Sc2CoRh5B2 [P4/mbm] by r2SCAN -> average Bader charge of Sc 1.65 e, average Bader charge of Co 0.31 e, average Bader charge of Rh -0.68 e, average Bader charge of B -0.12 e
C12H24Cl2N4NiO18Sr2 [P-1] by r²SCAN+U+rVV10 -> energy separation between the spin-up and spin-down valence band maxima 0.43 eV, CBM offset between the two spin channels 0.02 eV
MoPt2Au [P4/mmm] by r2SCAN -> bare intraband plasma frequency ħω_p 6.24 eV, minimum Drude plasma frequency over polarization directions 5.36 eV, lowest volume plasmon energy Ep 11.91 eV, −ε′/ε″ (633 nm) 0.04, solar absorptance at zero transmittance 33 %, VLT (10 nm film) 13 %
KNaBa2(BO3)2 [C2/m] by r2SCAN -> VB1–VB2 splitting 0.11 eV
TlSrZnBr5 [C2/c] by r²SCAN+rVV10 -> theoretical band-gap energy 4.3 eV
Cu2Sn [P4/nmm] by r2SCAN -> CIELAB lightness 82, a* value 9, color parameter b* -2, CIE 1976 a,b chroma 9
Cs2UO2Se2 [C2/m] by r²SCAN+rVV10 -> electron m* (∥ b) 3.2 mₑ
AuSb2Se [Pmmm] by r2SCAN -> Drude plasma frequency 7.70 eV, rms band velocity at the Fermi level 11.7 ×10⁵ m/s, product of electrical resistivity ρ and carrier mean free path λ 10.2 ×10⁻¹⁶ Ω m², plasma frequency along the direction where it is lowest 7.45 eV, Drude plasma energy (maximum over directions) 7.99 eV, resistivity scaling figure of merit ρλ for the best axis 9.77 ×10⁻¹⁶ Ω m²
Cs6RaI8 [R-3] by r²SCAN+rVV10 -> average Bader charge of Cs 0.82 e, average Bader charge of Ra 1.52 e, average Bader charge of I -0.80 e
Sr3Pd2Si4 [C2/m] by r2SCAN -> 46 component of the elastic stiffness tensor in Voigt notation -4.1 GPa
TiFe2P2 [P-3m1] by r2SCAN -> CIELAB lightness 76, a* value 0.00, color parameter b* 1, CIE 1976 a,b chroma 1
La2GaSb4 [P-4m2] by r²SCAN+rVV10 -> electronic density of states N(EF) with SO coupling 0.27 per eV per atom